According to r²SCAN, Ba2YB18 (P4/mmm) has a ρ × λ (worst axis) of 102 ×10⁻¹⁶ Ω m². At the r²SCAN level, Fe7CoN2 (Fm-3m) shows an imaginary part of the interband dielectric function at 0.5 eV of 50, an imaginary part of the interband dielectric function at 0.75 eV of 49, an imaginary part of the interband dielectric function at 1 eV of 34, an imaginary part of the interband dielectric function at 1.25 eV of 24, an imaginary part of the interband dielectric function at 1.5 eV of 15 and an imaginary part of the interband dielectric function at 2 eV of 16. According to r²SCAN, Eu3Pd4As4 (Pmmm) has a stiffness matrix element C11 of 119 GPa, a stiffness matrix element C12 of 51.3 GPa, a stiffness matrix element C13 of 53.2 GPa, a stiffness matrix element C22 of 160 GPa, a stiffness matrix element C23 of 86.3 GPa and a stiffness matrix element C33 of 173 GPa. According to r²SCAN, Na3In3OsO8 (R-3m) has a magnetic moment of 0.13 μB per atom. At the r²SCAN level, Y3Mg7Pt4 (C2/m) shows a shortest Mg–Pt bond length of 2.64 Å and a shortest Y–Pt bond length of 2.95 Å. At the r²SCAN level, AgPtBr2F4 (C2/m) shows a formation energy per atom of -1.09 eV/atom. According to r²SCAN, Rh2IrZn (Cm) has an unscreened plasma energy of the conduction electrons of 5.44 eV, a lowest principal unscreened plasma frequency of 3.37 eV, a plasmonic figure of merit −ε′/ε″ at 633 nm of 0.60, a total solar absorptance of an opaque surface of 27 %, a fraction of daylight transmitted by a 10-nm-thick film of 14 % and a spectral extent of optical hyperbolicity of 0.00 eV. At the r²SCAN level, ordered AgGa0.5Al1.5 (P63/mmc) shows an average Bader charge of Ag of -0.82 e, an average Bader charge of Ga of -0.80 e and an average Bader charge of Al of 0.81 e. At the r²SCAN level, Eu(CO3)F (C2) shows a shortest C–O bond length of 1.27 Å and a shortest Eu–F bond length of 2.30 Å. According to r2SCAN+U, Ac6NpO12 (R-3) has a Np atomic magnetic moment μ(Np) of 1.09 μB. At the r²SCAN level, Ca3B2N4 (Pnnm) shows a stiffness matrix element C44 of 68.5 GPa, a stiffness matrix element C55 of 41.3 GPa and a stiffness matrix element C66 of 32.7 GPa. At the r2SCAN+rVV10 level, PdSbSe4 (C2/m) shows a shortest Pd–Se bond length of 2.52 Å and a shortest Sb–Se bond length of 2.72 Å.